Task: estimate the HSE06 result for Cd4MgSeTe4 (I-4m2).
Answer: calculated smallest direct gap 1.712 eV